Calculated properties

According to PET-MAD-S 1.6 (machine-learned potential), Sc2YN3 (I4/mmm) has a ΔHf of -2.08 eV per atom.
According to AM05, half-Heusler ScPtSb has a ΔHf of -1.17 eV per atom.
At the PBEsol level, AuAg2Sb2 (Aea2) shows a ΔHf of 0.12 eV per atom.
At the SevenNet-l3i5 (machine-learned potential) level, ordered In₀.₈Al₀.₂As (R3m) shows a ΔHf of -0.27 eV per atom.
According to MACE-MPA-0+D3(BJ) (machine-learned potential), ordered GaTe₀.₂₅Se₀.₂₅S₀.₅ (P3m1) has a ΔHf of -0.56 eV per atom.
According to rev-vdW-DF2, Al1 B1 N2 (P3m1) has a ΔHf of -0.64 eV per atom.
At the LDA level, ordered CaZrSe₁.₅Te₁.₅ (Amm2) (remark: doubtful: it includes the strain energy of another functional's geometry) shows a ΔHf of -1.13 eV per atom.
According to revPBE, Mo1 Na2 O6 Ti1 (P4/mmm) (remark: doubtful: it includes the strain energy of another functional's geometry) has a ΔHf of -2.17 eV per atom.
According to PBEsol, Bi1 Sb1 Te3 (C2) has a ΔHf of -0.06 eV per atom.
According to PET-OMat-S (machine-learned potential), Mo1 N2 Ti1 (C2) has a ΔHf of -1.00 eV per atom.
According to MACE-MPA-0 (machine-learned potential), Al1 O4 Ta1 (P4̄m2) has a ΔHf of -2.90 eV per atom.
According to revPBE, Al1 Ga2 N3 (Cm) (remark: doubtful: it includes the strain energy of another functional's geometry) has a ΔHf of -0.54 eV per atom.
At the PET-OMAD-S (machine-learned potential) level, Hg3 S2 Se1 (P3̄m1) shows a ΔHf of -0.09 eV per atom.
According to PET-OMat-S (machine-learned potential), Nb1 Pt1 S4 (P2/m) (remark: doubtful: it includes the strain energy of another functional's geometry) has a ΔHf of -0.52 eV per atom.
At the PBE+D3(BJ) level, ordered AlSe₀.₈₇₅S₀.₁₂₅ (Cm) shows a ΔHf of -0.69 eV per atom.
At the r2SCAN level, WSe3 (P-421m) (remark: doubtful: it includes the strain energy of another functional's geometry) shows a ΔHf of 0.21 eV per atom.
At the PBE level, ordered Ta₀.₃₇₅Nb₀.₆₂₅N (Pm) (remark: doubtful: it includes the strain energy of another functional's geometry) shows a ΔHf of -1.30 eV per atom.
According to PBEsol, ordered Sc₀.₅In₀.₅N (C2/m) has a ΔHf of -0.92 eV per atom.
According to PET-OMAD-S (machine-learned potential), Cl6 Cs2 Sn1 Sr1 (P4/mmm) has a ΔHf of -1.90 eV per atom.
At the RPBE level, Al1 Co6 Mo1 (P4/mmm) (remark: doubtful: it includes the strain energy of another functional's geometry) shows a ΔHf of -0.09 eV per atom.
According to PBE+U, Li1 Mn5 O8 (R3m) has a ΔHf of -2.02 eV per atom.
According to r2SCAN, ordered YSc₀.₅In₀.₅N₂ (C2/m) (remark: doubtful: it includes the strain energy of another functional's geometry) has a ΔHf of -1.48 eV per atom.
According to PBEsol, Pt1 Si4 Ti3 (Pm) has a ΔHf of -0.66 eV per atom.
According to MACE-MPA-0 (machine-learned potential), Al1 Ga3 N6 Sc2 (Pm) has a ΔHf of -0.82 eV per atom.